Crystal; Space group; System; Theory; Remark; Result
GaSb; #216; 30° partial dislocation of Shockley type, Burgers vector 1/6⟨112⟩, line along ⟨110⟩, glide plane (111), core structure: glide set, with its core atoms paired along the line, dipole array with cores 21 Å apart; DFT (r2SCAN); not checked against measurements; "minimum bond angle at the Ga core 87 degrees; θ_max at the Ga core 130 degrees; minimum relative change in atomic Voronoi volume at the Ga core, relative to bulk -5.2 %; maximum change in atomic Voronoi volume relative to bulk at the Ga core 9.8 %"
CdTe; #216; 30° partial dislocation of Shockley type, Burgers vector 1/6⟨112⟩, line along ⟨110⟩, glide plane (111), core structure: shuffle set, without the glide set's core column, dipole array with cores 21 Å apart; DFT (r2SCAN); "not checked against measurements; the cell has little or no gap, so it may not be converged"; "minimum bond angle at the Cd core 90 degrees; θ_max at the Cd core 130 degrees"
AlP; F-43m; 90° Shockley partial, Burgers vector 1/6⟨112⟩, line along ⟨110⟩, glide plane (111), core structure: glide set, with the double-period reconstruction, dipole array with cores 19 Å apart; DFT (r2SCAN); not checked against measurements; "minimum bond angle at the P core 93 degrees; θ_max at the P core 133 degrees; minimum relative change in atomic Voronoi volume at the P core, relative to bulk -6.4 %; maximum change in atomic Voronoi volume relative to bulk at the P core 6.0 %"
GaAs; #216; "perfect dislocation of 60° character, Burgers vector 1/2⟨110⟩, line along ⟨110⟩, glide plane (111), core structure: Ga core: glide set, with a 5/7 ring and a single period; As core: glide set, with a 5/7 ring and its core atoms paired along the line, dipole array with cores 20 Å apart"; DFT (r2SCAN); not checked against measurements; "minimum bond angle at the As core 73 degrees; θ_max at the As core 155 degrees; minimum relative change in atomic Voronoi volume at the As core, relative to bulk -7.6 %; maximum change in atomic Voronoi volume relative to bulk at the As core 14.5 %"
InP; #216; Frank partial at the edge of an interstitial-type faulted loop, b = 1/3⟨111⟩, line direction ⟨110⟩, stacking fault on (111), lowest-energy core structure found, dislocation dipole array with core separation 21 Å; DFT (r2SCAN); "not checked against measurements; the cell has little or no gap, so it may not be converged"; "minimum bond angle at the In core 82 degrees; θ_max at the In core 138 degrees"
BN; #216; vacancy Frank partial, b = 1/3⟨111⟩, line direction ⟨110⟩, stacking fault on (111), lowest-energy core structure found, dislocation dipole array with core separation 12 Å; DFT (r2SCAN); "not checked against measurements; the cell has little or no gap, so it may not be converged"; "minimum bond angle at the B core 89 degrees; θ_max at the B core 142 degrees"
BAs; #216; perfect 0° (screw) dislocation, Burgers vector 1/2⟨110⟩, line along ⟨110⟩, core structure: glide set, reconstructed with a double period, dipole array with cores 17 Å apart; DFT (r2SCAN); not checked against measurements; "minimum bond angle in the dislocation core 88 degrees; largest bond angle in the core 129 degrees; lowest Voronoi volume change per atom with respect to the bulk, dislocation core -5.3 %; max. ΔV/V_bulk of the atomic Voronoi cells at the core 17.3 %"
SiC; F-43m; "perfect 60° dislocation, Burgers vector 1/2⟨110⟩, line along ⟨110⟩, glide plane (111), core structure: Si core: glide set, with a 5/7 ring and its core atoms paired along the line; C core: glide set, with a 5/7 ring and a single period, dipole array with cores 15 Å apart"; DFT (r2SCAN); not checked against measurements; "minimum bond angle at the Si core 82 degrees; θ_max at the Si core 141 degrees; minimum relative change in atomic Voronoi volume at the Si core, relative to bulk -9.1 %; maximum change in atomic Voronoi volume relative to bulk at the Si core 25.5 %"
AlAs; F-43m; perfect screw dislocation, Burgers vector 1/2⟨110⟩, line along ⟨110⟩, core structure: glide set, reconstructed with a double period, dipole array with cores 20 Å apart; DFT (r2SCAN); not checked against measurements; "minimum bond angle in the dislocation core 91 degrees; largest bond angle in the core 127 degrees; lowest Voronoi volume change per atom with respect to the bulk, dislocation core -3.9 %; max. ΔV/V_bulk of the atomic Voronoi cells at the core 7.7 %"